## CoHf/a-SiO$_{2}$ interface
r²SCAN results
remark: a learned potential made the glass
effective workfunction Φ$_{eff}$: 3.69 eV
work function of the separated electrode: 3.36 eV
work of separation W$_{sep}$ without relaxation: 2.44 J/m²

## NaYS$_{2}$(0001) covered by Rh(111)
r2SCAN+rVV10 results
remark: this method failed a lab check: work of separation
work of separation: 0.512 J/m²

## NbSi$_{2}$ on a CdSe(0001) substrate
r²SCAN results
interface energy per unit area: 1.53 J/m²

## Zn(0001) on LiCl(110) (rock salt structure)
r2SCAN+rVV10 results
equilibrium interface separation d$_{eq}$: 3.12 Å

## NiCl$_{2}$(0001) covered by Au(111)
r2SCAN+rVV10 results
smallest cross-interface atomic separation: 3.26 Å
potential step due to the interface dipole: 0.0394 eV

## R-3m AgScO2(0001) on Fm-3m ZrO2(111)
r2SCAN+rVV10 with HSE06 band edges results
VBM of AgScO$_{2}$ relative to ZrO$_{2}$: 3.87 eV
CBM of AgScO$_{2}$ relative to ZrO$_{2}$: 2.39 eV

## MgF$_{2}$(100)/Sr$_{2}$NI(10$\bar{1}$4) heterojunction
r2SCAN+rVV10 with HSE06 band edges results
VBM of MgF$_{2}$ relative to Sr$_{2}$NI: -6.00 eV
CBM of MgF$_{2}$ relative to Sr$_{2}$NI: 0.836 eV

## Ag(111) contact on RbPrSe$_{2}$(0001)
r2SCAN+rVV10 with HSE06 band edges results
remark: this method failed a lab check: a barrier's change between two metals on one substrate; 4f levels left out
electron Schottky barrier: 2.43 eV
hole Schottky barrier: 0.0872 eV